First-principles data

TaW2N3 in No. 123
functional: GGA-PBEsol
lowest optical phonon at the zone centre (negative if imaginary): 126.9 cm⁻¹